1. zinc blende indium arsenide, B in an interstitial position, 1×10²⁰ cm⁻³ of defects in the +1 charge state, neglecting phonon-carrier scattering: HSE06 (partly with r2SCAN force constants) + T-matrix and Boltzmann transport (remark: the same calculation in r2SCAN missed its lab check on dopants that give free carriers; the defect's scattering is probably a little low; from a small supercell, whose images affect the defect strongly) average phonon-defect scattering rate at 0.5 THz 0.20 ns⁻¹, average phonon-defect scattering rate at 1 THz 22 ns⁻¹, average phonon-defect scattering rate at 1.5 THz 56 ns⁻¹, average phonon-defect scattering rate at 2 THz 44 ns⁻¹
2. alpha-gallium oxide, Fe atom occupying a Ga lattice site, defect charge +2, spin moment 3 μ$_{B}$, concentration 1·10²⁰ cm⁻³, neglecting scattering by free electrons and holes: PBEsol (partly with r2SCAN force constants) + T-matrix and Boltzmann transport (remark: the same calculation in r2SCAN missed its lab check on dopants that give free carriers; the defect's scattering is probably a little low; leaves out scattering by the defect's spin or reorientation) average phonon-defect scattering rate at 1.5 THz 1.7 ns⁻¹, average phonon-defect scattering rate at 2 THz 7.0 ns⁻¹, average phonon-defect scattering rate at 3 THz 91 ns⁻¹, average phonon-defect scattering rate at 4 THz 66 ns⁻¹, average phonon-defect scattering rate at 6 THz 90 ns⁻¹, average phonon-defect scattering rate at 8 THz 110 ns⁻¹